Computed values

Compound & Space group & Case & Functional & Remark & Result & expt. \\
\hline
TaVCN & P31m, no. 157 & - & PBEsol & - & second-order elastic constant C33 616.8 GPa; second-order elastic constant C44 132.6 GPa; Hill-averaged Poisson ratio 0.296; polycrystalline longitudinal sound velocity 6.771 km/s; isotropic aggregate VS 3.647 km/s; θD^el 553.9 K & - \\
AgLiS & Cmme, no. 67 & - & SCAN & - & mean atomic volume 18.9 Å3/atom & - \\
Zn2Sc & Fd-3m, no. 227 & - & BEEF-vdW & - & formation energy from the elements -0.32 eV per atom & - \\
ZrO2 & P42/nmc & - & DD-RSH-CAM+SOC & - & calculated minimum vertical band gap 6.878 eV & ZrO2 (tetragonal, P42/nmc): smallest direct gap = 5.87 eV (film, nanostructure, 5 nm layers in Al2O3 nanolaminate, Al2O3 absorption subtracted, optical transmission and reflection) \\
ordered In0.75Al0.25P0.5Sb0.5 & P3m1, no. 156 & - & MACE-MPA-0 (machine-learned potential) & - & mean atomic volume 29.2 Å3/atom & - \\
ordered Ba0.5Sr0.5F & R-3m, no. 166 & - & SOGGA & - & bulk elastic modulus 38 GPa & - \\
alpha-AgGaO2 & R-3m & -3% uniaxial strain along [0001], other dimensions held & PET-MAD-S 1.6 (machine-learned potential) & - & strain energy 14.83 meV/atom; uniaxial tensile stress (negative in compression) -13.73 GPa & - \\
AlB2N2P & I-4m2, no. 119 & - & PET-OMAD-S (machine-learned potential) & without LO-TO splitting & highest Γ-point phonon frequency 898 1/cm & - \\